DFT results

Within PET-OMat-S (machine-learned potential), Sr$_{2}$MnO$_{2}$Cl$_{2}$ (No. 139) (uniaxially strained by -0.8% along [001]) (remark: without LO-TO splitting) is found to have a highest optical phonon frequency at Γ of 496 cm^-1.

Within r2SCAN, hexagonal Mn$_{3}$Sn (remark: without LO-TO splitting) is found to have a highest optical phonon frequency at Γ of 229 cm^-1.

Within MACE-MPA-0 (machine-learned potential), ordered Pt$_{4}$CoZn$_{0.5}$Hg$_{0.5}$ (No. 139) is found to have an elastic modulus C$_{44}$ of 69.12 GPa, an isotropic Poisson ratio (VRH) of 0.359, a speed of sound (longitudinal, polycrystalline) of 4.130 km/s, a shear sound speed (polycrystalline) of 1.939 km/s and a θ$_{D}$ from the mean sound velocity of 262.6 K.

Ti3W (Immm) was studied in PBEsol, where its V/N equals 16.2 Å³/atom.